DFT results

compound  space group  case  functional  remark  result  lab value
LaIrAs  I41md  -  r2SCAN  -  density 10.14 g/cm³; E_hull (compound itself excluded from the hull) 52 meV/atom; cohesion energy 5.80 eV atom⁻¹; DOS at the Fermi level 0.52 per eV per atom  -
GePO3N  P1  -  r2SCAN  -  density 3.26 g/cm³; E_hull (compound itself excluded from the hull) 86 meV/atom; cohesion energy 4.97 eV atom⁻¹  -
Ca4ZrN3  P21/m  wavelength: 633, thickness: 10  r2SCAN  -  b* component in CIE L*a*b* color space -11; chroma C* 11; solar-weighted absorptance of a planar surface 68 %; visible light transmission (VLT) at 10 nm film thickness 64 %; hyperbolic window width ΔE 1.03 eV; reflectance difference between polarizations at 633 nm 18 points  -
Ag3Au3Ge4Si6P12(40-41) surface  R3m  -  r2SCAN  may be polar  γ_surf 1.00 J m⁻²  -
Pt5Si3  Fmmm  -  r2SCAN  -  v_F (rms) 9.43 10⁵ m/s; a-axis plasma frequency 5.38 eV; plasma frequency along the b axis 6.81 eV; plasma frequency for light polarized along c 5.48 eV  -
K2LaS2  P-3m1  -  r2SCAN  -  calculated band gap 0.00 eV  -
Ni2RhIr2  Cmcm  -  r2SCAN, from the optical spectrum  -  intraband plasma frequency 4.08 eV  -
La4ScGaAl2O12  R-3  -  r2SCAN, of the electrons alone, at long wavelengths  -  birefringence magnitude 0.045; n 2.129  -
Li2In2AlGe2As  Imm2  -  HSE06  -  calculated min. direct gap 0.66 eV  -
BiRh3S6  P-31c  temperature: 900, bands: hse06, carriers: holes, doping: 19  AMSET without the carriers' screening of phonons (r2SCAN's bands fitted to HSE06's, with spin-orbit coupling)  -  Seebeck coefficient calculated with AMSET at 900 K and a hole concentration of 10¹⁹ cm⁻³ 364 uV/K; (S²σ)_max for hole doping (AMSET, T = 900 K) 17.8 μW/(cm K²); (S²σ)_max for hole doping along the highest-PF axis (AMSET, T = 900 K) 19.3 μW/(cm K²); AMSET p-type PF_best/PF_worst at 900 K and the optimal doping for the best axis 1.3; ZT_max (p-type, T = 900 K, κ_ph assumed) 1.11  -
NaMo2O6  P4/n  -  r2SCAN+U  the magnetic order is undecided  maximum local magnetic moment 0.22 μ_B; μ_0M_s 0.00 T; absolute value of the spin polarization at E_F 0.00 %; energy change from FM to the most stable non-FM ordering -6 meV per magnetic atom  -
YMnAsO6  P312  -  r2SCAN  -  shear modulus of elasticity 88 GPa; Young's modulus (Y) 228 GPa  -
Sc4Mo5C9  P-6m2  -  r2SCAN  -  r2SCAN resistivity of a square wire of width 8 nm at room temperature 82.0 μΩ cm  -
Ta4Be2C5  P-3m1  -  r2SCAN  -  electron-phonon resistivity at 300 K 32.5 μΩ cm  -
Ag2In2Te3S  C2  (11-1) surface  r2SCAN+rVV10  -  γ_surf 0.41 J m⁻²  -
TlYTe4  P4/nbm  start: r²SCAN, carriers: electrons  G0W0 from r2SCAN, with spin-orbit coupling where it matters, at 300 K  -  m*_DOS (electrons, G0W0) 1.08 m_0  -
ScB3(21-31) surface  P6/mmm  -  r2SCAN  -  γ_surf 1.59 J m⁻²  -
LaIr3B2  P6/mmm  gap: HSE06  an index that was given by hand  with an index that was given by hand  mask-induced best-focus difference between two pitches 5.9 nm; layer thickness d (OD = 3, λ = 193 nm) 40 nm; image contrast of the mask's dense lines 94.1 %; refractive index n of the film at 193 nm 2.15; extinction coefficient k of the film at 193 nm 2.60  -
BaAg2Se2  Pnma  (011) surface  r2SCAN+rVV10  -  γ_surf 0.68 J m⁻²  -
K2HfReO6  P-6m2  -  r2SCAN+rVV10  -  calculated min. direct gap 0.93 eV  -
WO3  P21  -  r2SCAN  -  optical dielectric constant 5.24; lowest Γ-point optical vibrational wavenumber 37 cm⁻¹; highest Γ-point phonon frequency including LO–TO splitting 1076 cm⁻¹; average frequency ω_avg of the polar lattice vibrations 128 cm⁻¹  WO3 (P21/c): electronic permittivity 5 (300 K)
TiGeSi  Cmcm  -  r2SCAN  -  phonon-limited electrical resistivity at room temperature in the lowest-resistivity direction 14.95 μΩ cm  -
1T-SnSe2  P-3m1  -  a thermal average over PBEsol's bands (fitted to HSE06's)  -  electron conductivity effective mass (HSE06) 0.286 m_0  -
Gd4Ti3O12(01-1) surface  P-1  -  r2SCAN  -  γ_surf 1.20 J m⁻²  -
TiRu2Te  Fm-3m  -  r2SCAN  -  formation energy -0.15 eV atom⁻¹  -
NiAlSi  F-43m  spin-orbit: if heavy  anisotropic Eliashberg theory in r2SCAN  -  anisotropic Migdal–Eliashberg critical temperature T_c (r²SCAN, SOC-corrected where applicable) 0.3 K  -
K8Ag4InAl3As8  P222  -  r2SCAN+rVV10  -  average volume per atom 25.2 Å^3/atom  -
TaIr2  I41/amd  -  r2SCAN  -  average volume per atom 15.2 Å^3/atom  -
PdSeS  P212121  carriers: electrons  HSE06 with spin-orbit coupling where it matters, over all directions  -  CBM effective mass 0.45 m_0  -
TaSbO4  Pna21  gap: G0W0, wavelength: 193, period: 100, width: 30, height: 150  r2SCAN+rVV10 with the gap of G0W0 from r2SCAN, with independent particles  -  refractive index n of the film at 193 nm 2.77; extinction coefficient k of the film at 193 nm 1.34  -
Cu3Ge  P63cm  -  r2SCAN  -  formation energy 0.04 eV atom⁻¹  -
Cu3In7(321) surface  Im-3m  -  r2SCAN  perhaps lowered by a distortion  γ_surf 0.56 J m⁻²  -